When the Ni_Ru-O_i pair in hexagonal Ru (ruthenium metal) in No. 194 (96-site supercell, pair separation 2.83 Å, 3 common host neighbors, O coordinated by 4 Ru) is calculated with RPBE on rescaled r²SCAN geometries (remark: not checked against measurements; may not be converged with the k-mesh), the E$_{b}$ (positive if bound) is 0.004 eV.

When a pair of substitutional Al and Co atoms on the Cu sublattice of cubic Cu (copper) in No. 225 (108-site cell, d$_{pair}$ = 3.57 Å, site-to-site distance 3.57 Å, 4 host neighbors in common) is calculated with RPBE on rescaled r²SCAN geometries (remark: the same calculation in r2SCAN missed its lab check on indium's pairs in Cu and Ag), the E$_{b}$ (positive if bound) is 0.017 eV.

We ran RPBE on rescaled r²SCAN geometries on the defect complex of As_Si with off-centre C_Ni in orthorhombic NiSi (nickel monosilicide) in No. 62 (structure type: MnP, supercell: 96 sites, pair distance: 3.09 Å, site-to-site distance: 2.39 Å, shared host neighbors: none, C coordination: 4 Si + 1 Ni) (remark: not checked against measurements; may include binding to the vacancy beside C; the interaction reaches far, so further shells and periodic images may matter) and found that its E$_{b}$ (positive if bound) is 0.237 eV.

When the Si-C pair (Si on Mo's site and interstitial C) in Mo in Im-3m (108-site supercell, 1.82 Å apart, sharing no host neighbours, C beside 5 Mo) is calculated with PBEsol on rescaled r²SCAN geometries (remark: not checked against measurements; the interaction reaches far, so further shells and periodic images may matter), the E$_{b}$ (positive if bound) is 0.638 eV.